With PET-OMat-S (machine-learned potential), we obtain for Ni5V (Cmmm) a lowest optical phonon at the zone centre (negative if imaginary) of 174.4 cm⁻¹.